First-principles data

crystal	symmetry	system	theory	remark	surface energy [J/m2]
Pd8Sb	I4/mmm	(301) slab	r2SCAN	-	1.35
Sb2Po2Te	R-3m	(0001) slab	r2SCAN+rVV10	-	0.21
LiZnIn3Bi4	P3m1	(10-10) surface	r2SCAN+rVV10	-	0.39
Cu2Mn	P4/nmm	(001) slab	r2SCAN	-	1.85
SrCaTiGeO6	Pc	(210) surface	r2SCAN	-	1.18
Ca2MnAl3	C2	(10-1) surface	r2SCAN	-	1.06
CaMg5Zn3P6	P31m	(0001) surface	r2SCAN	-	0.70
Y2La4O9	C2/m	(31-3) slab	r2SCAN	-	0.98
GaAuHg2Te4	I-42m	(110) slab	r2SCAN+rVV10	-	0.31
BeCo2Ti	Fm-3m	(111) slab, ISPIN = 1	r2SCAN	-	3.28
Rb2SCl4	I4/mmm	(301) surface	r2SCAN+rVV10	-	0.21
Ba2Co3O8	I-42m	(100) slab	r2SCAN	perhaps lowered by a distortion	0.62
Zn2RhIr3S8	P-43m	(111) surface	r2SCAN	may be polar	1.17
Pd4V2ScSb4	I-42m	(103) slab	r2SCAN	-	1.05
SnBaLi2	Pmmn	(001) slab	r2SCAN	-	0.65
InCr2W2O3F9	R32	(01-18) surface	r2SCAN	-	0.95
Bi2Ti2O7	Fd-3m	(110) surface	r2SCAN	perhaps lowered by a distortion	0.76
AlLiSe2	I-42d	(101) slab	r2SCAN	-	0.55
TaO2	Fm-3m	(211) slab	r2SCAN	-	0.59
FeRhAl2	I4/mmm	(301) surface	r2SCAN	-	2.16
CdSrCs2I6	I4/m	(103) slab	r2SCAN+rVV10	-	0.24
Ba2Si5N8	Pmn2_1	(100) slab	r2SCAN	-	1.76
TaTi3Ba4O12	P4/mmm	(100) slab	r2SCAN	-	1.16
Al4Co8Fe3Zr	I4/mmm	(101) slab	r2SCAN	-	2.58
Cr2UO6	P-31m	(11-22) surface	r2SCAN	-	1.50
Sr2AuBi	Fm-3m	(111) surface	r2SCAN+rVV10	-	0.63
Mn5Ge3	P6_3/mcm	(10-10) slab	r2SCAN	-	1.38
SnZn2GeP4	I-4	(213) slab	r2SCAN	may be polar	0.99
Mo3VLi2N6	P6_3/mcm	(0001) slab	r2SCAN	-	1.94
GaNi6Co	R-3m	(10-17) slab	r2SCAN	-	2.16
BeB2O4	Pc	(11-1) slab	r2SCAN	-	1.31
Rh5NiMg2Si2	P4/mbm	(310) slab	PBEsol	-	1.95